Calculated properties

formula	system	functional	remark	result
free-standing (011) slab of nonpolar orthorhombic (Pbcn) ZrO2 with 8 cation layers	Miller indices referred to a 5.0 × 5.6 × 5.2 Å cell, 3 H2O adsorbed per 38 Å² surface cell on each side	LDA on r2SCAN+rVV10 geometries	not checked against measurements; the Pbcn crystal isn't quite a minimum	E_rel w.r.t. monoclinic P21/c bulk and H2O(g) at 0 K 62.8 meV per cation
free-standing (001) slab of nonpolar orthorhombic (Pbcn) HfO2 with 6 cation layers	Miller indices referred to a 4.9 × 5.7 × 5.2 Å cell, 2 H2O adsorbed per 28 Å² surface cell on each side	one-shot HSE06 on r2SCAN+rVV10 orbitals and geometries	not checked against measurements	E_rel w.r.t. monoclinic P21/c bulk and H2O(g) at 0 K 23.9 meV per cation; parent bulk phase energy with the monoclinic (P21/c) bulk set to zero 65.4 meV per cation
a free-standing (100) film of 6 cation layers cut from monoclinic (P21/c) Hf0.5Zr0.5O2	Hf and Zr in alternate planes, with 1 H2O taken up on each face per 27 Å² cell	PBEsol on r2SCAN+rVV10 geometries	not checked against measurements	E_rel w.r.t. monoclinic P21/c bulk and H2O(g) at 0 K 190.9 meV per cation